Relaxed structures from a DFT study of these cases:
- Ge2H6 adsorbed on bare Ge(100), with buckled dimers (p(2×2))
- the reaction Ge2H6 → GeH2(GeH3)* + H* on bare Ge(100), with buckled dimers (p(2×2))
- the reaction Ge2H6 → GeH3* + GeH3* on bare Ge(100), with buckled dimers (p(2×2))

They can include metastable forms and reference structures, such as a clean host or a free molecule. Learned potentials proposed many of the starting structures, and made any amorphous part.

A slab (Ge58H22), relaxed in r2SCAN+rVV10 with the first 32 atoms held:
80
Lattice="11.3135 0 0 0 11.3135 0 0 0 30" pbc="T T F"
H 3.683 0.842 6.007
H 9.322 0.855 6
H 4.815 1.974 6.007
H 10.459 1.992 6
H 0.855 3.665 6
H 6.498 3.683 6.007
H 1.992 4.802 6
H 7.63 4.815 6.007
H 3.665 6.511 6
H 9.34 6.498 6.007
H 4.802 7.649 6
H 10.472 7.63 6.007
H 0.842 9.34 6.007
H 6.511 9.322 6
H 1.974 10.472 6.007
H 7.649 10.459 6
Ge 2.828 0 6.938
Ge 8.485 0 6.938
Ge 0 2.828 6.938
Ge 5.657 2.828 6.938
Ge 2.828 5.657 6.938
Ge 8.485 5.657 6.938
Ge 0 8.485 6.938
Ge 5.657 8.485 6.938
Ge 1.414 1.414 8.352
Ge 7.071 1.414 8.352
Ge 4.243 4.243 8.352
Ge 9.899 4.243 8.352
Ge 1.414 7.071 8.352
Ge 7.071 7.071 8.352
Ge 4.243 9.899 8.352
Ge 9.899 9.899 8.352
Ge 11.305 0.014 9.758
Ge 8.525 2.787 9.758
Ge 2.784 2.873 9.763
Ge 0.015 5.642 9.76
Ge 5.643 5.665 9.758
Ge 2.869 8.445 9.759
Ge 8.45 8.521 9.756
Ge 5.662 11.309 9.764
Ge 4.216 1.44 11.093
Ge 7.086 4.222 11.076
Ge 9.886 7.087 11.078
Ge 1.434 9.885 11.077
Ge 9.928 1.405 11.26
Ge 1.397 4.26 11.275
Ge 4.252 7.043 11.26
Ge 7.056 9.914 11.251
Ge 8.513 5.617 12.438
Ge 0.04 8.458 12.443
Ge 5.666 2.825 12.478
Ge 2.83 11.305 12.477
Ge 8.483 0.007 12.701
Ge 11.305 2.835 12.74
Ge 2.821 5.666 12.74
Ge 5.649 8.489 12.7
Ge 9.757 4.263 14.049
Ge 7.166 7.013 13.983
Ge 9.956 9.805 13.99
Ge 1.574 1.451 14.071
Ge 7.113 1.559 14.071
Ge 4.203 4.082 14.071
Ge 1.396 7.215 14.053
Ge 4.097 9.86 14.068
Ge 4.973 0.686 14.85
Ge 6.361 4.885 14.863
Ge 0.77 10.608 14.87
Ge 10.843 6.127 15.237
Ge 9.07 7.897 15.265
Ge 3.28 2.375 15.68
Ge 8.099 3.249 15.665
Ge 2.41 8.874 15.666
H 7.329 9.755 17.29
Ge 0.05 5.591 17.539
Ge 8.334 8.615 17.453
H 1.068 4.453 17.575
H 0.641 6.807 18.248
H 7.655 7.46 18.184
H 10.103 5.153 18.28
H 9.516 9.112 18.282
